gas-phase formation of ZrHF₃ and SiHCl₂F from ZrF₄ and SiH₂Cl₂ via ligand exchange by PW6B95-D3(BJ)//ωB97X-D3(BJ) (remark: not checked against measurements) -> 298 K enthalpy of the transition structure for elementary step 2 of 2 on the singlet PES relative to infinitely separated reactants 59.1 kJ mol⁻¹
diffusion of the pair of substitutional Mn and a vacancy on Ti sites along the (131) twin boundary in C54 TiSi2, with a the shortest axis and c the longest by RPBE (remark: not checked against measurements; a lower path may exist) -> activation energy for migration along [10-1] 3.68 eV, in-plane hopping barrier perpendicular to [10-1] 4.21 eV, lowest activation energy for migration along the boundary minus that in the bulk -0.13 eV, migration barrier in the easiest direction minus the bulk's, plus the segregation energy -1.31 eV
Si₀.₅Ge₀.₅(100) with all dimers as OH–Si–Ge–H, alternating in orientation along the row, F atom (in C5H2F6O2; bonded to C; one of 6 alike) of reacted hexafluoroacetylacetone (enol) (inserted into a surface Ge-Si bond), coverage 0.82 per nm² by PBEsol ΔSCF on r²SCAN+rVV10 geometries (remark: not checked against measurements; one random arrangement of the alloy; other products may be lower) -> F 1s binding energy shift with respect to F bonded to C in Hhfac vapor, average of 6 like atoms -2.08 eV
HBr/Si(111)-(2×2) (adatoms plus rest atoms) at 7.8 HBr nm⁻², from the clean surface, 1.53 nm² cell by r²SCAN+rVV10 (remark: a rebuilt layer, which a real surface needn't reach; from a provisional projection) -> H-Si ICOHP (avg.), added H attached to 1 Si -6.06 eV, avg. H-Si bond order from ICOBI, added H on 1 Si 0.92
amorphous In-Ga-Zn oxide (In:Ga:Zn = 1:2:1), Ga atom (bonded to 4 O; 3.85 Å from the defect) at an O vacancy with two H 2.2 and 4.7 Å away (charge +2; as one H on metal and a hydroxyl; the missing O was bonded to 2 In, 1 Ga and 1 Zn; the metals nearest to the vacant site are Zn at 2.0 Å, Ga at 2.1 Å, In at 2.5 Å, In at 2.9 Å and Ga at 3.2 Å) by r²SCAN (remark: not checked against measurements; a learned potential made the glass; without the cell's charged background, about 0.2 eV higher per unit of positive charge; with the core hole its sign may differ) -> Ga 1s XPS binding energy shift (initial-state approximation) referenced to the mean of all Ga sites in the defect-free film -0.13 eV, defect-induced initial-state shift in the Ga 1s binding energy of the same atom -0.12 eV
C on Ga's site with added H near the interface of Si3N4 on the polar faces of GaN, 0.5 Å into the GaN from interface 1, the Ga face, (0001), of GaN against Si3N4 by r²SCAN (remark: one site in one model; includes a wider rearrangement of the stack; not checked against measurements) -> energy required to remove the H atom to a free neutral atom at fixed defect charge +1 2.74 eV, energy required to remove the H atom to a free neutral atom at fixed defect charge 0 3.77 eV, energy required to remove the H atom to a free neutral atom at fixed defect charge -1 3.02 eV, energy required to remove the H atom to a free neutral atom at fixed defect charge -2 3.45 eV, H binding energy relative to the gas-phase atom (positive when bound, electron chemical potential at the GaN CBM) 3.45 eV
gaseous CF2ICF2I, name: tetrafluoro-1,2-diiodoethane by G0W0@ωB97X-D3(BJ)//ωB97X-D3(BJ) (remark: not checked against measurements) -> IE of occupied level 19, numbered from the top with degenerate levels merged 38.6 eV, IE of occupied level 20, numbered from the top with degenerate levels merged 40.4 eV
aqueous species Sn(C₂HO₄)(H₂O)₃⁺, roughly square pyramidal, singlet, ligand bound by 2 carboxyl O, protonated at carboxyl O; ligand, in any protonation state: oxalate by B3LYP-D4/C-PCM with no outer waters -> O–H bond length of the H with the most positive partial charge 0.983 Å, ZPVE 286.1 kJ mol⁻¹, Sn coordination number 5
InSb (space group F-43m) doped with 9.0×10²⁰ cm⁻³ Ge occupying 6.25% of the In sublattice, periodic array of neutral dopants, at the undoped r2SCAN+rVV10 lattice, no spin-orbit coupling by HSE06 on r²SCAN geometries (remark: not checked against measurements; unreliable, as the coarse k-mesh may polarize the carriers falsely; its carriers are neither clearly free nor bound) -> minority-spin VBM minus majority-spin VBM 0.017 eV
amorphous Si₂N₂O with surface densities of 1.7 NH₂, 3.4 OH and 3.4 NH per nm², C atom (in C2HF3O2; bonded to 2 O and C, and to N of the surface) of reacted CF3COOH (inserted into a surface Si-N bond), coverage 0.85 per nm² by HSE06 ΔSCF on r²SCAN+rVV10 geometries (remark: its lab check passed, but had no case like this; one small patch, and a learned potential made the glass; the surface is metastable, as it has a lower form; other products may be lower) -> BE(C 1s) relative to E_vac of the surface prior to adsorption (single-line experimental calibration) 294.98 eV
interstitial Fe solute atom in hydrogenated amorphous silicon carbonitride SiCN:H (39% H), mean over cells' lowest sites by DD-PBE0 on r²SCAN geometries (remark: not checked against measurements; the glass is a bond-switching model; charge or spin leaves the guest in some cells; an electronic state is unsure; this method may prefer other sites; inside a band) -> E(3+/2+) - E_VBM -0.61 eV
Mn diffusion along the coincidence interface of Ru(0001) with Ti-terminated TiN(111), matched at 16:13 surface cells, rotated by 13.9°, TiN strained by 0.3% and 0.3% by RPBE (remark: the same calculation in r2SCAN missed its lab check; an idealized interface) -> Em(Mn_Ru–V_Ru) along [2-1-10] 2.26 eV, Em(Mn_Ru–V_Ru) along [01-10] 2.26 eV, Mn interstitial/interstitialcy migration energy, [2-1-10] direction 1.39 eV, Mn interstitial/interstitialcy migration energy, [01-10] direction 1.39 eV